Compound  Symmetry  Case  Functional  Remark  Result
ScIn3S6  I41/amd  -  r2SCAN  -  ρ_calc 4.07 g/cm^3; E_compound − E_competing phases 24 meV/atom; E_coh 3.98 eV per atom
MgScAlO4  P21/m  -  HSE06  -  theoretical direct band gap 6.14 eV
CPbTh2  R-3m  -  Ziman's formula (on r2SCAN's electron-phonon coupling, with PBEsol's spin-orbit correction)  -  relative increase in electron-phonon resistivity with temperature at 300 K in r²SCAN (spin-orbit correction included, if any) 0.353 % per K
Co7Mg3Mn2  R-3m  -  r2SCAN  -  elastic shear modulus 59 GPa; Young's modulus (Y) 153 GPa
AlSnV6  P4/mmm  -  Meep, on r2SCAN  -  wire-grid PER at 365 nm 34.7 dB; wire-grid polarizer transmittance at 365 nm 66 %
Mn2GeO4  Imma  -  r2SCAN with the gap of HSE06, with independent particles  -  film extinction coefficient at 193 nm 0.58; index of refraction of the film at 193 nm 2.11
Co2Ti3Zn3  R-3m  -  r2SCAN  -  elastic shear modulus 62 GPa; Young's modulus (Y) 161 GPa
Na2MnS2  Ibam  -  r2SCAN+rVV10  without scattering by spins  r2SCAN phonon thermal conductivity in the a direction at 300 K from Boltzmann transport theory 2.37 W/m-K; component of the lattice thermal conductivity tensor along b at 300 K (DFT-r2SCAN, BTE) 1.52 W/m-K; c-axis phonon thermal conductivity κph at T = 300 K (Boltzmann transport equation, r²SCAN meta-GGA) 2.21 W/m-K; directionally averaged lattice thermal conductivity κl at 300 K for a monoisotopic composition (Peierls–Boltzmann equation, r2SCAN) 2.04 W/m-K; largest principal value of the r2SCAN BTE lattice thermal conductivity tensor at 300 K 2.37 W/m-K
h-InMnO3  P63cm  -  HSE06  -  phonon MFP at 50% of cumulative κL at 300 K from the HSE06 Boltzmann transport equation 31.0 nm; Γ_4ph/Γ_total of heat-carrying modes (300 K, BTE, HSE06) 11.9 %
Ti5Os  Cmmm  (131) surface  r2SCAN  -  electron work function 4.3 eV
pyrochlore Gd2O7Ru2  -  -  r2SCAN  -  bulk modulus B 206 GPa
O9SrTi4  P4/n  temperature: 300  Boltzmann equation in the hybrid HSE06  -  HSE06-BTE ⟨κl⟩ at 300 K 5.31 W/m-K; phonon thermal conductivity κph in the direction where it is lowest, from the Boltzmann equation with HSE06 at 300 K 2.66 W/m-K; ratio of κL along the most conductive direction to that along the least conductive at 300 K (Boltzmann transport, HSE06) 2.50; mean relative phonon linewidth at 300 K (BTE, HSE06) 1.51 %; coherence fraction κC/κL at 300 K (HSE06, BTE) 8.00 %
LuWO4  P2/c  -  r2SCAN+U  -  lowest zone-centre optical mode frequency 105 cm⁻¹
HgS5Zn4  R3m  -  r2SCAN+rVV10  -  E_f -0.8 eV per atom
CGaMoNb  P63mc  spin-orbit: if heavy  isotropic Eliashberg theory in r2SCAN  -  isotropic Eliashberg Tc 8.1 K
Co2CuO8P2  P21/c  temperature: 300  Boltzmann equation in PET-OMat, on a structure that the potential relaxed and DFT didn't  without scattering by spins  phononic thermal conductivity κph parallel to the crystallographic b axis at 300 K from the BTE with a machine learning potential (MLP) 1.55 W/m-K; c-axis κ_lat at 300 K from Boltzmann transport with a machine-learned force field 2.56 W/m-K